Calculations on Nb6Si [Cmcm] with r2SCAN meta-GGA yield a density of 7.90 g/cm³, an energy above competing phases of 66 meV/atom, a cohesive energy of 6.39 eV/atom and a states at Fermi level of 0.81 per eV per atom.

With r2SCAN meta-GGA, we obtain for tetragonal Fe4CoAl5 [P4/m] a net moment of 0.00 μB per atom.